According to DFT-r2SCAN, Li2SnF6 [P-31m] has a softest optical mode frequency at q = 0 (negative if unstable) of 177.4 cm⁻¹, an ε$_∞$ (isotropic average) of 2.171, a n$_∞$ (orientational average) of 1.473 and a birefringence Δn (n$_e$ − n$_o$) of 0.003. At the DFT (LDA) level, MnCo [P-6m2] shows a softest optical mode frequency at q = 0 (negative if unstable) of 230.3 cm⁻¹. At the GFN1-xTB (tight binding) level, CuPt-ordered Ga2PAs [R3m] (+1.5% uniaxial strain along [11-20], other dimensions held) shows a softest optical mode frequency at q = 0 (negative if unstable) of 59.24 cm⁻¹. At the MACE-MPA-0 (machine-learned potential) level, monoclinic cobalt ruthenium nickel germanide (CoRuNi$_2$Ge$_4$) [Pm] shows a softest optical mode frequency at q = 0 (negative if unstable) of 99.88 cm⁻¹. According to GFN1-xTB (tight binding), orthorhombic AsGa$_2$InP$_2$ [Imm2] has a softest optical mode frequency at q = 0 (negative if unstable) of 50.46 cm⁻¹. At the PET-OMat-S (machine-learned potential) level, orthorhombic Sc-Nb-Sn compound ScNbSn$_2$ [Pmn2$_1$] shows a softest optical mode frequency at q = 0 (negative if unstable) of 59.60 cm⁻¹. At the DFT-PBEsol level, Zn4SeTe3 [P-4m2] shows a softest optical mode frequency at q = 0 (negative if unstable) of 43.78 cm⁻¹. According to DFT-PBEsol, monoclinic yttrium gallium indium nitride (YGa$_2$InN$_4$) [P2/m] has a softest optical mode frequency at q = 0 (negative if unstable) of 84.26 cm⁻¹. According to GFN1-xTB (tight binding), wurtzite AsGa (biaxially strained by +0.75% in the (0001) plane) has a softest optical mode frequency at q = 0 (negative if unstable) of 47.23 cm⁻¹. At the PBE+D3(BJ) level, rock-salt SnSb [Fm-3m] (+0.8% biaxial strain in the (001) plane) shows a softest optical mode frequency at q = 0 (negative if unstable) of 68.45 cm⁻¹. At the PET-OMat-S (machine-learned potential) level, trigonal AsIn$_2$Sb [P3m1] shows a softest optical mode frequency at q = 0 (negative if unstable) of 33.34 cm⁻¹. According to PET-OMAD-S (machine-learned potential), Ruddlesden-Popper Ba$_2$O$_4$Pb ([001], [110] shear strain component = +5.4%) has a softest optical mode frequency at q = 0 (negative if unstable) of 60.35 cm⁻¹.